Computed values

monoclinic Ru₄CuPtAl₆ (C2/m, no. 12) by r2SCAN → mean distance from Pt to its 14 nearest neighbours 2.765 Å, mean distance from Cu to its 14 nearest neighbours 2.759 Å